Crystal	Space group	System	Functional	Remark	Result
BN (boron nitride)	F4̄3m	nitrogen–boron divacancy, charge +2, spin 1, about C3v symmetry, nucleus: B with 4 N at 1.56 to 1.57 Å, 2.9 Å from the atom with the most spin, mean of 3 alike	HSE06	in a test radical the isotropic part was over 25% off the all-electron value	¹¹B Fermi contact term A_iso -1.01 MHz; axial part b of the boron-11 hyperfine tensor (where A∥ = a + 2b) 0.38 MHz
4H-silicon carbide	-	substitutional B impurity at the Si site neighboring a substitutional B impurity at the C site, 4H polytype, charge -1, spin 1/2, on the hexagonal site of Si and the quasi-cubic site of C, about Cs symmetry, nucleus: B with 3 C at 1.69 to 1.70 Å, part of the defect, 2.05 Å from the atom with the most spin	HSE06	in a test radical the isotropic part was over 25% off the all-electron value	¹¹B Fermi contact term A_iso 11.2 MHz; axial part b of the boron-11 hyperfine tensor (where A∥ = a + 2b) 17.4 MHz
α-quartz SiO2	P3221	B on Si's site, charge +1, spin 1, about C2 symmetry, nucleus: B with 4 O at 1.41 to 1.47 Å, part of the defect, 1.47 Å from the atom with the most spin	PBEsol on HSE06 geometries	a lower, rearranged state exists; HSE06, which gave the structure, may spread the hole too far	¹¹B Fermi contact term A_iso -12.1 MHz; axial part b of the boron-11 hyperfine tensor (where A∥ = a + 2b) 0.94 MHz; ¹¹B quadrupolar coupling constant C_Q -0.58 MHz; Voronoi spin population of the atom -0.020 electrons
beta-silicon nitride	-	substitutional P impurity at the Si site neighboring a substitutional B impurity at the Si site, charge -1, spin 1/2, about C1 symmetry, nucleus: B with 4 N at 1.59 to 1.61 Å, part of the defect, 3.04 Å from the atom with the most spin	HSE06	this charge is never the stable one; in a test radical the isotropic part was over 25% off the all-electron value	¹¹B Fermi contact term A_iso 64.7 MHz; axial part b of the boron-11 hyperfine tensor (where A∥ = a + 2b) 5.86 MHz